Calculated properties

Within DFT (PBEsol), the band of the Mo-O stretch of O bonded to Mo (one mode per cell) at the reacting site before the step O-H* + O-MoOCl3* → (O)2MoOCl2* + HCl (earlier: MoOCl4 binds at O-H and loses Cl as HCl) on amorphous SiO₂ with 4.1 OH/nm² (in-plane cell area of 1.5 nm²) (remark: not checked against measurements; one small patch, and a learned potential made the glass; rough, from few k-points) is found to have a total in-plane IR intensity per cell (both components added) of 95 km/mol.